First-principles data

crystal & system & functional & remark & result \\
\hline
α-cristobalite SiO2(101) with 4.9 single silanols per nm² & reaction O-Zr(NEtMe)3* + H2 → O-ZrH(NEtMe)2* + HNEtMe (co-reactant's ligand exchange; following O-H* + Zr(NEtMe)4 → O-Zr(NEtMe)3* + HNEtMe; the grafted Zr is bonded to one O and one OH of the surface), 1.63 nm² cell & rev-vdW-DF2//r²SCAN+rVV10 & not checked against measurements & adsorption energy before reaction (negative if bound) -0.10 eV; reaction energy (from the separated reactants to the separated products) 1.33 eV; reaction energy (from the separated reactants to the separated products, at the best site found) 0.94 eV; reaction energy (from the separated reactants to the adsorbed products, before desorption) 0.36 eV; desorption energy of the gaseous product 0.97 eV \\
Si(100)-(2×1):Br with one Br per dimer atom & etch step (*Si)2SiBr2 + HCl(g) → (*Si)SiBr2Cl + *SiH (HCl breaking the Si-Si back bond; once the site has reacted with 1 Br2), 1.18 nm² surface cell & HSE06-D3(BJ)//r²SCAN+rVV10 & not checked against measurements; includes the strain of a crowded layer; one ligand starts as a bridge to another atom & adsorption energy before reaction (negative if bound) -0.23 eV; reaction energy (from the separated reactants to the product) 0.24 eV; reaction energy (from the separated reactants to the product, at the best site found) -0.65 eV \\
germanium (100)-(2×1) surface passivated with one OH and one H per dimer, OH groups in a line on one side of the dimer row & reaction O-H* + InMe3 → O-InMe2* + CH4 (first ligand exchange), 1.28 nm² surface cell & rev-vdW-DF2//r²SCAN+rVV10 & not checked against measurements & adsorption energy before reaction (negative if bound) -0.89 eV; reaction energy (from the separated reactants to the separated products) -1.61 eV; reaction energy (from the separated reactants to the adsorbed products, before desorption) -1.78 eV; desorption energy of the gaseous product 0.17 eV \\